Computed values

With rev-vdW-DF2, we obtain for the band of the Si-O stretch of OH bonded to Si (mixed with the motion of the slab's own bonds; one mode per cell) at the reacting site before the step O-HfCl3* + H2S → O-HfCl2(SH)* + HCl (earlier: HfCl4 binds at O-H and loses Cl as HCl) on α-cristobalite SiO2(101) with a single-silanol density of 4.9 nm⁻² (1.6 nm² cell) (remark: such values missed their lab check in r2SCAN+rVV10) a harmonic wavenumber of 946 cm-1. With DFT (LDA), we obtain for layered hexagonal (held flat) AlN with Li on 4.17% of the cation sites and Hf on 8.33% of the cation sites (stress-free, one quasi-random Al42Hf4Li2N48 cell) (remark: not checked against measurements) a lattice constant a of 3.324 Å and a lattice constant c of 4.149 Å. With r²SCAN on HSE06 geometries, we obtain for a pair made of C-site N and Si-site Mg (N_C–Mg_Si) in 4H-carborundum (P6_3mc) (4H polytype, charge +1, spin 1, on the hexagonal site of C and the quasi-cubic site of Si, about Cs symmetry, nucleus: Si with 4 C at 1.87 to 1.90 Å, 1.87 Å from the atom with the most spin, mean of 2 alike) a net spin on the atom (in its Voronoi cell) of 0.006 electrons. Calculations on a pair made of a Zn vacancy and Zn-site Ag (V_Zn–Ag_Zn) in wurtzite zinc monoxide (net spin 0 μB at charge -1 and 1 μB at charge -2) with DD-r²SCAN (remark: a lower electronic state was found; such values missed their lab check) yield a relaxation energy (charge -1, from the geometry of charge -2) of 0.64 eV, a Huang Rhys factor (charge -1, from the geometry of charge -2) of 18, an effective phonon energy (charge -1, along the -1/-2 configuration coordinate) of 28 meV, a relaxation energy (charge -2, from the geometry of charge -1) of 0.70 eV, a Huang Rhys factor (charge -2, from the geometry of charge -1) of 21 and an effective phonon energy (charge -2, along the -1/-2 configuration coordinate) of 27 meV. With hybrid DFT (HSE06), we obtain for Ga-site Ir (Ir_Ga) in monoclinic gallium sesquioxide (on the Ga site with 6 O neighbours at a mean 2.00 Å, net spin 2 μB at charge +2 and 1 μB at charge +1) (remark: the host also self-traps holes; such energies were too low in their lab check) a vertical emission energy if radiative (hole capture at charge +1) of 0.31 eV and a vertical photoionization energy (hole release from charge +2) of 1.84 eV. Calculations on an Al atom (bonded to 3 C, and to N of the surface) of intact adsorbed AlMe3 on dimerized Si(100) (2×1) fully covered by NH2/H pairs, one per dimer, with the NH2 groups in line along one side of the row (coverage 0.85 per nm²) with HSE06 ΔSCF on r²SCAN+rVV10 geometries (remark: not checked against measurements) yield a core-level Al 2p3/2 binding-energy shift (relative to Al bonded to 3 C in gaseous AlMe3) of -3.14 eV. With DFT (PBEsol), we obtain for the band of the wag of CH2 bonded to two Mo and O (one mode per cell) at the reacting site after the step OMe* → H2C=O* + H* (earlier: OMe is adsorbed alone) on pristine Mo(110) slab (1.1 nm² cell) (remark: not checked against measurements; the product may have lower forms) an infrared intensity (per cell, field normal to the surface) of 0.2 km/mol. Calculations on an F atom (bonded to C; one of 6 alike) of intact adsorbed hexafluoroacetylacetone (enol) on pristine platinum (111) substrate (coverage 0.94 per nm²) with r²SCAN ΔSCF on r²SCAN+rVV10 geometries (remark: not checked against measurements) yield a core-level F 1s binding-energy shift (relative to F bonded to C in gaseous Hhfac, a mean over 6 such atoms, after adding the adsorbate-free surface's work function) of -1.89 eV, an initial-state part of the F 1s shift (relative to F bonded to C in gaseous Hhfac, a mean over 6 such atoms, after adding the adsorbate-free surface's work function) of -0.01 eV and a final-state (screening) part of the F 1s shift (relative to F bonded to C in gaseous Hhfac, a mean over 6 such atoms, after adding the adsorbate-free surface's work function) of -1.88 eV. With DFT (r2SCAN), we obtain for Na diffusing by the vacancy mechanism in NbC (columbium carbide) (Fm-3m) (on Nb's site, paired with a vacancy of Nb) (remark: not checked against measurements; an upper bound; activation energies built on it missed their lab check) a migration barrier (in all three dimensions) of 4.59 eV and a top of the highest hop in which the guest moves (above the lowest guest-vacancy pair) of 2.71 eV. With RPBE//rev-vdW-DF2, we obtain for the reaction Si(CH3)2(OC(CF3)(CHC(CF3)(O)))* → Si(CH3)(OC(CF3)(CHC(CF3)(O)))* + CH3* on Cu(111) (remark: not checked against measurements) a reaction energy (each species adsorbed separately) of 0.82 eV. With RPBE, we obtain for NbN (niobium(III) nitride) (Fm-3m) (under a constant hydrostatic pressure of 8 GPa, in tension along [111], other stresses relaxed, stress and strain counted from the hydrostatic state) (remark: in r2SCAN the structure is unstable, or nearly so, even before it's strained) a true tensile stress (at 45% tensile strain) of 97.1 GPa, a true tensile stress (at 47.5% tensile strain) of 98.6 GPa, a true tensile stress (at 50% tensile strain) of 99.4 GPa, a true tensile stress (at 52.5% tensile strain) of 99.6 GPa, a true tensile stress (at 55% tensile strain) of 99.2 GPa and a true tensile stress (at 57.5% tensile strain) of 98.0 GPa. Calculations on the product complex for the gas-phase ligand-exchange reaction IrF6 + Ga(CH3)3 → Ir(CH3)F5 + Ga(CH3)2F (quartet) with ωB97X-D3(BJ) yield a Ga-F distance (bond that the reaction forms) of 1.76 Å and a Ga-F Mayer bond order (bond that the reaction forms) of 0.99. With DFT (PBEsol), we obtain for the band of the Zr-O stretch of O bonded to Hf and Zr (mixed with the antisymmetric Zr-O stretch of O bonded to Hf and three Zr; one mode per cell) at the reacting site after the step O-HfCl3* + H2O → O-HfCl2(OH)* + HCl (earlier: HfCl4 binds at O-H and loses Cl as HCl) on hydroxylated monoclinic ZrO2(-111) (bridging OH density 4.5 nm⁻²) (1.3 nm² cell) (remark: such values missed their lab check in r2SCAN+rVV10; the product may have lower forms; less sure, as it couples to atoms that were held) a harmonic wavenumber of 590 cm-1. Calculations on Al-site Co (Co_Al) in wurtzite aluminium nitride (charge +1, 5 unpaired electrons, no free-carrier scattering, 1e20 defects/cm³) with PBEsol (partly with r²SCAN force constants) + T-matrix and Boltzmann transport (remark: the same calculation in r2SCAN missed its lab check on dopants that give free carriers; the defect's scattering is probably a little low; leaves out scattering by the defect's spin or reorientation) yield a mean phonon-defect scattering rate from the force-constant change alone (2 THz) of 0.14 ns⁻¹, a mean phonon-defect scattering rate from the force-constant change alone (3 THz) of 0.65 ns⁻¹, a mean phonon-defect scattering rate from the force-constant change alone (4 THz) of 1.9 ns⁻¹, a mean phonon-defect scattering rate from the force-constant change alone (6 THz) of 11 ns⁻¹, a mean phonon-defect scattering rate from the force-constant change alone (8 THz) of 36 ns⁻¹ and a mean phonon-defect scattering rate from the force-constant change alone (12 THz) of 55 ns⁻¹. Calculations on an In atom (with a share of the trapped electrons; neighbours O at 2.16, 2.21, 2.39 and 2.52 Å; nearest metal In at 3.09 Å; 2.83 Å from the defect) at interstitial H (charge -1; as a hydroxyl; nearest metals In at 2.5 Å, Ga at 2.7 Å, In at 2.8 Å, In at 2.8 Å and Ga at 2.9 Å) in amorphous In-Ga-O with In:Ga = 2:1 with DFT (r2SCAN) (remark: a learned potential made the glass; it may ionize in a larger cell; metals trap two of the electrons, and in HSE06 such forms are almost never as stable as charge +1; includes a lasting rearrangement of the glass) yield a gain of s electrons in the atom's sphere (relative to the same atom without the defect) of 0.27. With RPBE//rev-vdW-DF2, we obtain for the reaction Ru(dmpd)2* → Ru(dmpd)* + dmpd* on Ru(0001) precovered with 7.5 NH per nm² (1.59 nm² cell, dmpd: 2,4-dimethylpentadienyl) (remark: the layer has a lower arrangement that the search missed; the saddle has no imaginary mode on a rigid slab; the saddle is mainly another motion than the bond's breaking) an energy of the transition state relative to the gas-phase reactant of 4.51 eV. With r²SCAN on HSE06 geometries, we obtain for a pair made of an O vacancy and O-site C (V_O–C_O) in polar orthorhombic hafnium(IV) oxide (Pca2_1) (charge +3, spin 1/2, on the O site with 3 Hf at a mean 2.10 Å and the O site with 4 Hf at a mean 2.18 Å, about C1 symmetry, nucleus: O with 1 C at 1.40 Å and 3 Hf at 2.07 to 2.61 Å, 1.4 Å from the atom with the most spin) (remark: the electron may be partly the host's own; in a test radical the isotropic part was over 25% off the all-electron value) an isotropic ¹⁷O hyperfine coupling a of -22.6 MHz and an axial ¹⁷O hyperfine coupling b (A∥ = a + 2b) of -16.9 MHz. With HSE06 ΔSCF on r²SCAN geometries, we obtain for a metal with a share of the trapped electrons at an O vacancy (charge 0) in amorphous indium gallium zinc oxide with an atomic ratio of In:Ga:Zn = 2:3:1 (remark: not checked against measurements; a learned potential made the glass; some sites may ionize in a larger cell; some sites include a lasting rearrangement of the glass) a core-level In 3d binding-energy shift (relative to its element's mean in the defect-free film, mean over 26 sites where that is In) of -0.44 eV, a core-level In 3d binding-energy shift (relative to its element's mean in the defect-free film, lowest of 26 sites where that is In) of -1.38 eV, a core-level In 3d binding-energy shift (relative to its element's mean in the defect-free film, highest of 26 sites where that is In) of 0.05 eV, a scatter (1σ) of the core-level In 3d binding-energy shift (over 26 sites where that is In) of 0.32 eV, a core-level In 3d binding-energy shift (relative to its element's mean in the defect-free film, mean over the 8 sites where it's bonded to 3 O) of -0.48 eV and a core-level In 3d binding-energy shift (relative to its element's mean in the defect-free film, mean over the 13 sites where it's bonded to 4 O) of -0.40 eV. With DFT (r2SCAN), we obtain for an O atom (bonded to 1 In and 2 Ga; to 2 In and 2 Ga without the defect; 2.55 Å from the defect) at an O vacancy with one H 3.3 Å away (charge -1; as H on metal; the missing O was bonded to 1 In and 2 Ga; the metals nearest to the vacant site are In at 1.5 Å, Ga at 1.7 Å, Ga at 2.7 Å, Ga at 3.5 Å and In at 3.7 Å) in amorphous In-Ga-O with In:Ga = 1:1 (remark: not checked against measurements; a learned potential made the glass; metals trap two of the electrons, and in HSE06 such forms are almost never as stable as charge +1; without the cell's charged background, about 0.2 eV higher per unit of positive charge; with the core hole its sign may differ) an initial-state O 1s binding-energy shift (relative to its element's mean in the defect-free film) of -0.19 eV and an initial-state O 1s binding-energy shift (relative to the same atom without the defect) of -0.29 eV. With HSE06-D3(BJ)//r²SCAN+rVV10, we obtain for the reaction N-SiH(NMe2)2* + N → N-SiH(NMe2)(NMeCH2)* + NH (hydrogen abstraction by a radical; following N-H* + SiH(NMe2)3 → N-SiH(NMe2)2* + HNMe2; the grafted Si is bonded to one NH of the surface) on β-Si3N4(0001) terminated with 6.0 NH2 and 6.0 NH groups per nm² (1.50 nm² cell) a lowest unoccupied level of the slab (after the step, with any gaseous product gone, relative to vacuum) of -0.98 eV. With LAK on r²SCAN geometries, we obtain for an In atom (bonded to 5 O; 2.85 Å from the defect) at interstitial H (charge +1; as a hydroxyl; nearest metals Ga at 2.3 Å, In at 2.6 Å, In at 2.8 Å, Ga at 3.1 Å and In at 3.2 Å) in amorphous In-Ga-Zn oxide (In:Ga:Zn = 2:1:1) (remark: such values missed their lab check, which had only other elements; a learned potential made the glass; includes a lasting rearrangement of the glass) a quadrupole coupling C_Q of ¹¹⁵In of 288 MHz. With hybrid DFT (HSE06), we obtain for substitutional Ni (Ni_Ge) in germanium-I (in its lowest form at each charge) a change in formation energy at a hydrostatic volume change of -1.5% (charge -2, Fermi level at the valence band top) of -20 meV, a change in formation energy at a hydrostatic volume change of +1.5% (charge -2, Fermi level at the valence band top) of 14 meV, a change in formation energy at -2% biaxial strain in the (001) plane in the most favourable orientation (charge -2, Fermi level at the valence band top) of -306 meV, a change in formation energy at +2% biaxial strain in the (001) plane in the most favourable orientation (charge -2, Fermi level at the valence band top) of -411 meV, a change in formation energy at -1% strain under uniaxial stress along [110] in the most favourable orientation (charge -2, Fermi level at the valence band top) of -166 meV and a change in formation energy at +1% strain under uniaxial stress along [110] in the most favourable orientation (charge -2, Fermi level at the valence band top) of -132 meV. With r²SCAN+rVV10 in VASP, we obtain for PH3 adsorption on the bare tetragonal-phase SrTiO3(001) slab, SrO termination (coverage 0.83 per nm², intact) (remark: not checked against measurements; the real surface's reconstruction is left out) an adsorption energy (negative if bound) of -0.41 eV. With r²SCAN on HSE06 geometries, we obtain for a pair made of Y-site Ca and Y-site Al (Ca_Y–Al_Y) in cubic yttrium sesquioxide (charge 0, spin 1/2, on the Y site with 6 O at a mean 2.28 Å and the Y site with 6 O at a mean 2.28 Å, about C1 symmetry, nucleus: Ca with 6 O at 2.33 to 2.55 Å, part of the defect, 2.37 Å from the atom with the most spin) (remark: a lower, rearranged state exists) a quadrupole coupling eQVzz/h of ⁴³Ca of -4.26 MHz and a net spin on the atom (in its Voronoi cell) of -0.004 electrons. Calculations on Me3SiNMe2/bare GaSb(110) (coverage 0.63 per nm², intact) with r²SCAN+rVV10 yield a net Bader charge on the adsorbate of 0.04 e and a vacuum level shift on adsorption of -0.84 eV. Calculations on a freestanding Hf0.5Zr0.5O2 membrane with (010) faces and 6 cation layers, derived from the polar oIII polymorph (Pca2_1) (polar axis c, Hf and Zr in alternate planes, with 2 NH3 taken up on each face per 27 Å² cell) with r²SCAN on r²SCAN+rVV10 geometries (remark: not checked against measurements; the bare film is only metastable) yield an energy change from the bare film (per NH3 taken up, negative if favorable) of -1.222 eV. With rev-vdW-DF2, we obtain for Ru(PF3)2* on CsCl-structured RuSi(110), Ru/Si-terminated, precovered with 6.2 P nm⁻² (0.97 nm² cell) (remark: the surface itself rearranges; the layer rearranges into a higher form than its reference, and a lower one may exist) a shortest bond from adsorbate Ru to surface P of 2.30 Å, a shortest bond from adsorbate Ru to surface Si of 2.57 Å, a shortest bond from adsorbate Ru to surface Ru of 2.77 Å, a longest Ru-P bond length within the adsorbate of 2.22 Å and a longest F-P bond length within the adsorbate of 1.58 Å. With RPBE, we obtain for a single Al adatom on Al(111) with Ti in a quarter of its top layer (remark: not checked against measurements; the added element's arrangement is assumed) a hopping diffusion barrier in the easiest direction of 0.072 eV. Calculations on Be migration by the interstitial mechanism in BN (F-43m) (path: the lowest for long-range travel, charge +2) with DFT (r2SCAN) (remark: not checked against measurements) yield a migration barrier of 1.92 eV, a migration volume (positive if pressure raises the barrier) of 0.9 Å³, a slope of the migration barrier with tensile biaxial strain in the (001) plane of -35 meV/%, a slope of the migration barrier with tensile strain under uniaxial stress along [110] (minimum over orientations) of -51 meV/% and a slope of the migration barrier with tensile strain under uniaxial stress along [110] (maximum over orientations) of 17 meV/%. With DFT (PBEsol), we obtain for a single Ni atom adsorbed on W(110) at a biaxial strain of −1.5% (remark: the same calculation in r2SCAN+rVV10 missed its lab check on metal adatoms) an adsorption energy from the free atom (negative if bound) of -5.433 eV. With ωB97X-D3(BJ), we obtain for gaseous P(NEt2)2(OH) (name: bis(diethylamino)(hydroxy)phosphine) a zero-point energy of 8.088 eV. Calculations on Pd-doped Rh Σ5 (210)[001] symmetric tilt grain boundary (fcc) (one solute atom per 0.81 nm²) with DFT (PBEsol) (remark: the same calculation in r2SCAN missed its lab check) yield a segregation energy from a substitutional site in bulk Rh (negative if bound) (most stable site) of -0.40 eV.